DFT results

adsorbate-free Ta(110), surface Ta atom (bonded to 10 Ta, and to B of the adsorbate; level with the adsorbate-free surface's top heavy atom) beside the adsorbed product of the step BH3 → BH2* + H*, coverage = 0.81/nm2 by r2SCAN on r2SCAN+rVV10 geometries (remark: the product may have lower forms) -> Bader charge of Ta (ground state) 0.13 e, Bader charge of Ta (with the core hole, counting its charge) -0.58 e